[CCSD(T)//ωB97X-D3(BJ)] the gas-phase ligand exchange Ni(CH2CHCH2)Cp + SiCl4 → NiCpCl + SiCl3CH2CHCH2 (remark: not checked against measurements; a large T1 diagnostic): ΔH_rxn at 298 K = 50.1 kJ mol⁻¹
[PBEsol] V segregant at the coincidence interface between Mo(110) and β-Si3N4(0001), one impurity atom per 1.05 nm², near-coincidence match of 15:2 surface cells, in-plane rotation 19.5°, misfit accommodated by straining Si3N4 3.6% and 1.5% (remark: the same calculation in r2SCAN missed its lab check; an idealized interface, with no sites tried inside the Si3N4; the fracture surfaces are metastable; the parted face has a broken bond, near which the guest sits; includes a transfer of charge that parted faces wouldn't have): solute-induced change in the work of separation per solute atom in the Rice-Wang model, solute on the Si3N4 side after fracture (negative = embrittling) = -1.29 eV
[LAK on r2SCAN geometries] amorphous In-Ga oxide (In:Ga = 3:1), O atom (bonded to 3 In; 3.42 Å from the defect) at an O vacancy holding one H (charge +1; as H on metal; the missing O was bonded to 3 In; nearest metals In at 2.2 Å, In at 2.5 Å, In at 2.6 Å, In at 2.8 Å and Ga at 3.0 Å) (remark: such values missed their lab check; a learned potential made the glass): ¹⁷O quadrupolar coupling constant C_Q = 4.14 MHz
[r2SCAN+rVV10 + harmonic transition-state theory on rescaled r2SCAN geometries and vibrations] Al2Pt (Fm-3m), I_i diffusion, host Pt pushed off its site and replaced by I in the relaxed initial state (remark: not checked against measurements; the lowest interstitial has a host atom off its site, which may take a high barrier to reach; in the undisturbed crystal it would dissolve less, bind to vacancies much more strongly and perhaps move faster): log₁₀[D(100 °C)/(m² s⁻¹)] = -41.2, log₁₀[D(400 °C)/(m² s⁻¹)] = -25.6, log₁₀[D(800 °C)/(m² s⁻¹)] = -18.5, apparent activation energy of the diffusion coefficient at 400 °C = 2.59 eV, log₁₀[D₀/(m² s⁻¹)] at 400 °C = -6.3
[r2SCAN+rVV10//rev-vdW-DF2] NH3* decomposition to NH2* + H* over Ru(10-15) in the presence of coadsorbed ethylcyclopentadienyl (EtCp) at 1.8 nm⁻², slab cell with a surface area of 1.69 nm² (remark: the same calculation in rev-vdW-DF2 missed its lab check on clean surfaces' barriers; the clean surface's cell may differ in width): transition-state energy relative to that on the clean surface, both referenced to the gas phase = 0.37 eV
[r2SCAN+rVV10] tetragonal KNbO3(001) thin film (space group P4mm) with iron (001) top and bottom electrodes shorted together, symmetric KO-terminated film of 17 cation planes, bcc Fe adopting the film's in-plane lattice, abrupt single-domain model, planes counted starting at the interface P points away from (remark: not checked against measurements): local density of states at the Fermi energy in cation plane 7 = 2.1e-05 per eV per cation, local density of states at the Fermi energy in cation plane 8 = 0.0022 per eV per cation, local density of states at the Fermi energy in cation plane 9 = 9.7e-05 per eV per cation, local density of states at the Fermi energy in cation plane 10 = 0.010 per eV per cation, local density of states at the Fermi energy in cation plane 11 = 0.00047 per eV per cation, local density of states at the Fermi energy in cation plane 12 = 0.050 per eV per cation
[HSE06] hexagonal La2O3 (P-3m1), Zr on La's site, charge 0, spin 1/2, about Cs symmetry, nucleus: La with 7 O at 2.36 to 2.69 Å, 4.02 Å from the atom with the most spin, mean of 2 alike (remark: this charge is never the stable one): Voronoi atomic spin population ρ = 0.005 electrons, d-projected spin magnetization within the atom's PAW sphere = 0.003 electrons, f-projected spin magnetization within the atom's PAW sphere = 0.001 electrons
[r2SCAN] Ti (P63/mmc), Ca on Ti's site at the I2 stacking fault on (0001) (remark: not checked against measurements; this method probably overstates the magnetism): E_seg at the site nearest the fault plane, negative for binding = -0.194 eV